Computed values

compound  space group  method  computed electronic band gap [eV]
Sn2SiO4  I41/amd  r2SCAN+rVV10  1.5
ScNi  Cmcm  DFT-r2SCAN  0.0